the reaction Al(acac)(CH3)* → Al(CH3)* + acac* on Al/Ru-terminated RuAl(110), acac: acetylacetonate; rev-vdW-DF2 (remark: DFT didn't follow the whole path); Al-O distance in the transition state (breaking bond) 2.35 Å; magnitude of the transition state's imaginary frequency (rigid slab) 141 cm-1; net Bader charge on the adsorbate in the transition state -0.50 e; zero-point correction to the forward barrier 0.00 eV